Computed values

evGW@r²SCAN predicts that C8H6Se2 [P21/c] has a calculated E_g (direct) of 4.640 eV.
LDA gives Al1 Bi1 O3 [Pcca] a calculated E_g (direct) of 2.313 eV.